Computed values

| compound | symmetry | system | method | remark | result | observed |
|---|---|---|---|---|---|---|
| titanium beryllium carbide (TiBeC) | P4/nmm | - | DFT-PBE | - | ΔE_f -0.4 eV/atom | - |
| Os-Ir compound Os5Ir7 | R-3 | NM calculation | DFT (r2SCAN) | - | density 22.51 g/cm^3; cohesive energy per atom 7.51 eV/atom; density of states at the Fermi level 0.613 per eV per atom | - |
| TmMg4Ir5 | P4/m | - | DFT (r2SCAN) | - | density 13.11 g/cm^3; ΔE vs. competing phases 60 meV per atom; density of states at the Fermi level 0.38 per eV per atom | - |
| Na3Cr4O8 | C2/m | - | DFT (r2SCAN) | the magnetic order is undecided | max. atomic moment 2.31 μB; magnetic polarization J 0.80 T; modulus of the electron spin polarization P(E_F) 100 %; lowest energy among non-FM spin configurations, referenced to FM 0.0 meV per magnetic atom | - |
| CsKNiAs2 | Cmcm | - | DFT (r2SCAN) | - | atomic volume 30 Å³/atom | - |
| perovskite CuF3Rb | I4/mcm | - | r²SCAN+rVV10 | - | net magnetic moment μ 0.0 μB/atom | - |
| Cr2S3 | R3 | - | DFT (r2SCAN) | - | density 3.96 g/cm^3; ΔE vs. competing phases 65 meV per atom; cohesive energy per atom 4.15 eV/atom | Cr2S3 (phase not stated): cohesive energy 4.05 eV per atom (heats of formation); Cr2S3 (rhombohedral, R-3): density 3.77 g/cm³ |
| molybdenum rhenium selenide (MoRe2Se4) | P-1 | - | r²SCAN+rVV10 | - | atomic volume 21 Å³/atom | - |